First-principles data

cesium hexafluorobromate in R-3m, #166; optB88-vdW; formation enthalpy -1.76 eV per atom
ZnMgSi2O6 in P3m1, #156; RPA@r²SCAN; formation enthalpy -2.24 eV per atom
Ni-Cu compound NiCu in Pm-3m, #221; CHGNet 0.3.0 (machine-learned potential); V/N 11.2 Å³ per atom
Au2Pb3 in P63/mmc; HSE; V/N 27.1 Å³ per atom
In2CAt2 in P-3m1, #164; HSEsol; computed E_gap 0.00 eV
Mn-Ni compound Mn3Ni5 in Cmmm, #65, under uniaxial strain of -2% in the [010] direction; GGA-PBEsol; V/N 11.2 Å³ per atom
RbAuF6 (rubidium gold fluoride) in R-3, #148; GGA-PBEsol (remark: without LO-TO splitting); maximum zone-center phonon frequency (no LO-TO splitting) 620 cm⁻¹
ZnHgSeTe in Cc, #9; r²SCAN; electron effective mass m* 0.04 m_e
Ta-Au compound TaAu2 in Immm, #71; GGA-PBEsol; cell parameter a 2.914 Å; b-axis length 4.113 Å; length of lattice vector c 8.405 Å; density 18.95 g/cm³; mean distance to the closest neighbouring atom 2.791 Å
alpha-tellurium dioxide in P41212, #92, under uniaxial strain of +2% in the [001] direction; SevenNet-0 (machine-learned potential); strain energy 0.887 meV per atom; σ_uniaxial (tensile > 0) 0.832 GPa
Pt6GeSi2 in Cmmm, #65; PET-OMAD-S (machine-learned potential); bulk modulus K 209 GPa
InYTe2 in Cccm; r²SCAN; electronic DOS in a window of about ±0.2 eV centered on the Fermi energy 0.368 states/eV per atom
Fe-Sn compound Fe13Sn3 in Pm-3m, #221; AM05; net spin moment 1.80 μ_B/atom
CdBeTiSe4 (cadmium beryllium titanium selenide) in I-4, #82; GGA-PBEsol (remark: doubtful); directional harmonic mean hole mass ⟨1/mh*⟩⁻¹ 1.208 m_e
TlTe2 (thallium telluride) in C2/m, #12; PET-OMAD-S (machine-learned potential); polycrystalline shear modulus in the Voigt-Reuss-Hill approximation 7.07 GPa; aggregate Young's modulus Y (VRH) 18.60 GPa; ν_VRH 0.315; longitudinal sound velocity vl (polycrystalline) 1.849 km s⁻¹; isotropic aggregate VS 0.962 km s⁻¹; elastic Debye temperature θD 99.63 K
TaNb3As4Se4 in C2, at 5 GPa; r²SCAN; cell parameter a 6.183 Å; b-axis length 12.18 Å; length of lattice vector c 6.182 Å; density 8.143 g/cm³; mean distance to the closest neighbouring atom 2.603 Å; shortest Nb–neighbor distance in the first coordination shell 2.652 Å